First-principles data

formula  symmetry  case  functional  result
Ca2ZnSb2  C2/m  biaxially strained by +2% in the (010) plane, cell otherwise fixed  r2SCAN meta-GGA  strain energy 6.367 meV atom⁻¹; mean in-plane stress σ∥ (positive = tensile) 1.812 GPa
Li2Ba2SbBi  P-6m2  [0001], [11-20] shear strain component = +3%  HSE06 hybrid DFT  theoretical smallest direct gap 1.301 eV; hole conductivity effective mass (directional harmonic mean) 0.227 m_0; strain energy 2.361 meV atom⁻¹; tangential stress 0.768 GPa
Hg3ZnS2Te2  P3m1  ε_biax = -1.2% in the (0001) plane  r2SCAN meta-GGA  lattice parameter a 4.283 Å; cell parameter along the c axis 14.38 Å; density 7.168 g/cc; mean nearest-neighbour distance 2.543 Å; shortest Te–neighbor distance in the first coordination shell 2.638 Å; longest Te bond length in the first coordination shell 2.811 Å
AuZnAs  P63mc  -  DFT (PBEsol)  average DOS within approximately ±0.2 eV of the Fermi level 0.164 states/eV per atom; modulus of rigidity (Hill average) 13.75 GPa; E_VRH 38.95 GPa; C11 143.3 GPa; C12 129.2 GPa; C13 47.60 GPa